DFT results

[r²SCAN] MnO [Cm], at a pressure of 6 GPa: maximum site-projected spin moment = 4.292 μB; vs experiment: MnO (Fm-3m) at ambient pressure: ordered moment 5 μB (for Mn, neutron diffraction)